{"compound": "GaN", "system": "Fe interstitial defect, charge +2, spin 2, about Cs symmetry, nucleus: Ga with 4 N at 1.93 to 1.99 Å, 3.91 Å from the atom with the most spin", "method": "DD-PBE0 on HSE06 geometries", "remark": "the isotropic part lacks core polarization", "A_iso(⁶⁹Ga) [MHz]": 19.8, "axial hyperfine coupling constant b of ⁶⁹Ga (with A∥ = a + 2b) [MHz]": 1.82}